First-principles data

We ran r²SCAN on Pb3SnTi2O9 (Cmmm, no. 65) (at 1.5 GPa) and found that its cell volume per atom is 13 Å3/atom.